Computed values

* Bi3O2(AsO4)2 [P-1]: r2SCAN mean electron effective mass 25.00 m_e
* Rb3(SO4)F [I4/mcm]: r2SCAN mean electron effective mass 0.47 m_e